DFT results

| formula | system | theory | remark | C_Q(¹⁷O) [MHz] |
|---|---|---|---|---|
| a-InGaZnO4 (cooling rate 3 K/ps) | O atom (bonded to 1 In and 2 Ga; 3.90 Å from the defect) at interstitial H (charge -1; as a hydroxyl; nearest metals Ga at 2.4 Å, In at 2.5 Å, Zn at 2.6 Å, In at 2.6 Å and Ga at 3.5 Å) | LAK on r2SCAN geometries | such values missed their lab check; a learned potential made the glass; metals trap two of the electrons, and in HSE06 such forms are almost never as stable as charge +1; includes a lasting rearrangement of the glass | 4.04 |